Calculated properties

MgCuSn (F-43m), nitrogen interstitial (N_i) by r2SCAN meta-GGA => N–host binding energy for a single guest atom -1.24 eV, relaxation volume of one N interstitial 14.4 Å³, change in total magnetic moment of the cell on adding one N atom 0.00 μB
LiLa12Ag3Ge4S28(11-22) surface (P3) by r2SCAN meta-GGA => surface energy 0.69 J/m^2
CrCu3Si8P12 (P1) by HSEsol => magnetic moment per atom 0.00 Bohr magnetons per atom
Ti4Rh4SnSb3 (P-43m), compare: mixture by DFT (PBEsol) => volume calculated with the PBEsol functional 18.70 Å³/atom, PBEsol formation energy -0.770 eV atom⁻¹
stannite-type Cu2ZnSiSe4 by r2SCAN meta-GGA => density 5.27 g cm⁻³, energy relative to competing phases 6 meV per atom, E_coh per atom 3.49 eV atom⁻¹ [measured: Cu2ZnSiSe4 (Pmn21): density = 5.25 g/cm³]
Y2CoGe4(113) surface (Amm2), no spin by r2SCAN meta-GGA => surface energy 1.11 J/m^2
Sr3Si2As4 (C2/c) by derived from a search for surface states (r2SCAN) => semi-local surface gap normalised to the bulk value, Eg,surf/Eg,bulk 100 %
GeAs4Se8 (F-43m) by HSE06 with spin-orbit coupling where it matters, averaged at 300 K, over all directions => ⟨mh*⟩ (HSE06) 0.57 m₀
ordered Hg0.75Zn0.25Te (I-42m) by r2SCAN+rVV10 => heat of formation -0.25 eV atom⁻¹
Zn2HfO4 (P4122), ion: Cu, by: interstitial, directions: 1 by HSE06 (on a learned potential's structures, which DFT didn't relax again where its forces were small, with any size correction from that potential's own relaxations, and in HSE06's lattice) => Em (Cu_i, lowest-barrier path, HSE06) 0.218 eV
Y8NbV7O32 (I-4) by B3LYP => density 4.75 g cm⁻³, energy relative to competing phases 53 meV per atom
Hf8C4N (R-3m), interstitial H by r2SCAN meta-GGA => H–host binding energy for a single guest atom 0.63 eV, relaxation volume of one H interstitial -0.3 Å³, change in total magnetic moment of the cell on adding one H atom 0.00 μB
ZrNbGa (P6_3/mmc) by r2SCAN meta-GGA => heat of formation -0.45 eV atom⁻¹
Co3InN(100) surface (Pm-3m) by RPBE (remark: on the CoIn side of (100), next to Co and In) => dissociation barrier of adsorbed N2 (RPBE) 3.46 eV, RPBE energy barrier for dissociative chemisorption of N2(g) 3.07 eV, DFT-RPBE energy of side-by-side N2 dissociation products 3.01 eV, N2 dissociation TS energy (RPBE) 3.068 eV
MnRh6In5 (Cmmm) by r2SCAN meta-GGA => volume per atom 16.1 Å³/atom
xilingolite (Pb3Bi2S6) by r2SCAN+rVV10 => shear modulus of elasticity 23 GPa, E-modulus 60 GPa